Simulation summary

A (100) film of CdCoOS (with a thickness of about 11 Å, orientation given in the ordered crystal's own axes) was studied in PBEsol, where its density of states within about 0.2 eV of the Fermi energy equals 0.563 states/eV per atom, its spin polarization near the Fermi level equals -46.32 % and its maximum site-projected spin moment equals 2.085 μ_B.
Within r2SCAN, hexagonal Zr2AgZn6 (P6/mmm) is found to have a density of states within about 0.2 eV of the Fermi energy of 0.544 states/eV per atom.
Within HSE03, a (10-10) film of Ag5Al (approximately 9 Å in thickness, {11-20}-oriented in the parent hexagonal frame, gold in place of the outermost silver) is found to have a density of states within about 0.2 eV of the Fermi energy of 0.242 states/eV per atom.
Within PBEsol, a (101) slab of tetragonal Hf4AlP (P4/mcc) (film 4.1 angstroms in thickness) is found to have a density of states within about 0.2 eV of the Fermi energy of 1.030 states/eV per atom.
Within HSE06, a (001) slab of tetragonal Pt8Ni (I4/mmm) (film 3.9 angstroms in thickness) is found to have a density of states within about 0.2 eV of the Fermi energy of 0.504 states/eV per atom, a spin polarization near the Fermi level of 1.18 % and a maximum site-projected spin moment of 1.585 μ_B.
hexagonal LaInAl (P-6m2) was studied in vdW-DF3-opt1, where its density of states within about 0.2 eV of the Fermi energy equals 0.522 states/eV per atom and its mean Fermi speed equals 4.942 10⁵ m/s.
A (10-10) slab of hexagonal Y3IrPd2Al3 (P-62m) (film 6.0 angstroms in thickness) was studied in LDA, where its density of states within about 0.2 eV of the Fermi energy equals 0.565 states/eV per atom.
A (11-20) slab of hexagonal ThCd2 (P6/mmm) (film 7.5 angstroms in thickness) was studied in r2SCAN+D3(BJ)-ATM (remark: doubtful), where its density of states within about 0.2 eV of the Fermi energy equals 0.999 states/eV per atom.
Within r2SCAN+SOC, a (110) slab of tetragonal YZr4Ru5 (P4/mmm) (film 6.9 angstroms in thickness) is found to have a density of states within about 0.2 eV of the Fermi energy of 0.946 states/eV per atom.
A (001) slab of monoclinic TiNb10 (C2/m) (film 6.2 angstroms in thickness) was studied in r2SCAN+D3(BJ)-ATM, where its density of states within about 0.2 eV of the Fermi energy equals 1.095 states/eV per atom.
Within HSEsol, a (001) slab of orthorhombic ZrRh8Sb2 (Immm) (film 12.1 angstroms in thickness) is found to have a density of states within about 0.2 eV of the Fermi energy of 0.677 states/eV per atom.
Within vdW-DF3-opt1, a (10-10) slab of hexagonal PdAu3Cu2In3 (P-62m) (film 19.8 angstroms in thickness) (remark: doubtful) is found to have a density of states within about 0.2 eV of the Fermi energy of 0.337 states/eV per atom.
A (010) slab of orthorhombic La3Ir3Ga2 (Cmcm) (film 11.8 angstroms in thickness) was studied in r2SCAN, where its density of states within about 0.2 eV of the Fermi energy equals 0.522 states/eV per atom.
Within PBEsol, a (111) film of Mn3Sb (approx. thickness 9 Å, Ni instead of the outermost Mn) is found to have a density of states within about 0.2 eV of the Fermi energy of 1.129 states/eV per atom, a spin polarization near the Fermi level of -44.08 % and a maximum site-projected spin moment of 2.258 μ_B.
A (100) film of PdNiP (with a thickness of about 14 Å, orientation given in the ordered crystal's own axes) was studied in r2SCAN, where its density of states within about 0.2 eV of the Fermi energy equals 0.444 states/eV per atom.
The (100) surface of BaAu3Ge (I4mm) (9.5 Å film) was studied in HSE06, where its density of states within about 0.2 eV of the Fermi energy equals 0.379 states/eV per atom.